Calculated properties

At the r2SCAN+rVV10 level, Sc₃Fe₇Ga₂ intermetallic in C2/m, #12 shows a density of states within about 0.4 eV of the Fermi level of 0.632 states/eV per atom, a spin polarisation near the Fermi level of -33.10 % and a largest spin moment on one atom of 2.518 μB.

At the HSE06 hybrid DFT level, CaMg5Ga2 in C2/m shows a density of states within about 0.4 eV of the Fermi level of 0.315 states/eV per atom.

According to optB88-vdW, an antimony atom occupying a tin lattice site (SbSn) in NbNiSn intermetallic in P6₃/mmc, #194 (1-in-12 replacement) has a density of states within about 0.4 eV of the Fermi level of 0.893 states/eV per atom.

At the HISS level, a palladium atom occupying a nickel lattice site (PdNi) (site 3 of 3) in CrNi₇ intermetallic in P-6m2, #187 (1-in-21 replacement) shows a density of states within about 0.4 eV of the Fermi level of 0.268 states/eV per atom, a spin polarisation near the Fermi level of 2.15 % and a largest spin moment on one atom of 3.542 μB.

At the N12 level, a neutral Cr vacancy in CrPt5P in P4/mmm (28-atom cell) shows a density of states within about 0.4 eV of the Fermi level of 0.720 states/eV per atom, a spin polarisation near the Fermi level of 56.31 %, a net spin moment of the cell of 8.019 μB and a largest spin moment on one atom of 2.629 μB.

At the MVS level, a neutral Rh-on-Ni antisite in TaRhNi4 in F-43m (24-atom cell) shows a density of states within about 0.4 eV of the Fermi level of 1.080 states/eV per atom.

At the DFT (PBEsol) level, an oxygen atom occupying a sulfur lattice site (OS) (3-fold site) in iridium sulfide Ir₃S₈ in R-3, #148 (1-in-24 replacement) shows a density of states within about 0.4 eV of the Fermi level of 0.249 states/eV per atom.

At the DFT (PBEsol) level, the rhodium manganese selenide Rh₂MnSe₆ in P-1, #2 shows a density of states within about 0.4 eV of the Fermi level of 0.455 states/eV per atom, a spin polarisation near the Fermi level of -26.45 % and a largest spin moment on one atom of 1.903 μB.

According to r2SCAN+SOC, Ca4AuAg2In in R-3m has a density of states within about 0.4 eV of the Fermi level of 0.537 states/eV per atom.

According to N12, Sc substituting for Al in NiAl2O4 in I41/amd (1 in 8) has a density of states within about 0.4 eV of the Fermi level of 0.329 states/eV per atom, a spin polarisation near the Fermi level of -99.10 %, a net spin moment of the cell of 8 μB and a largest spin moment on one atom of 1.532 μB.

According to HSE06 hybrid DFT, NbAgIn₂ intermetallic in P4/mmm, #123 has a density of states within about 0.4 eV of the Fermi level of 0.230 states/eV per atom.

At the SOGGA11 level, a neutral tin-site vacancy (VSn) in Ti₂CuSn intermetallic in P4/mmm, #123 (supercell size: 32 atoms) shows a density of states within about 0.4 eV of the Fermi level of 1.116 states/eV per atom.

At the HSE06 hybrid DFT level, YNi₄SnAl₂ intermetallic in C2/m, #12 shows a density of states within about 0.4 eV of the Fermi level of 0.469 states/eV per atom.

According to r2SCAN+D3(BJ), ordered Zr₀.₇₅Ti₀.₂₅Te₃ in Cm, #8 has a density of states within about 0.4 eV of the Fermi level of 0.283 states/eV per atom and an energy of mixing from ZrTe3 and TiTe3 in the P21/m structure of 6.010 meV/atom.

At the rev-vdW-DF2 level, ordered Hf₂TiSi₁.₅Ge₀.₅ in Cm, #8 shows a density of states within about 0.4 eV of the Fermi level of 0.652 states/eV per atom.

At the HSE12s level, Ca₂ZrPd₉ intermetallic in P4/mmm, #123 shows a density of states within about 0.4 eV of the Fermi level of 0.290 states/eV per atom.